When SrKTlO2 [C2/m] is calculated with optB88-vdW (remark: doubtful: it includes the strain energy of another functional's geometry), the energy of mixing ΔE_mix (reference states: SrTl2O2 and SrK2O2, both in space group R-3m) is -135.6 meV per atom.